DFT results

[WC] BaSr4Y4 (I4/mmm, tetragonal), in the unit cell of BaSr4Ca4: density of states within about 0.2 eV of the Fermi energy = 2.238 states/eV per atom
[DFT (r2SCAN)] Mg3GeS2Se2 (Cmmm, orthorhombic): ΔH_f = -1.16 eV/atom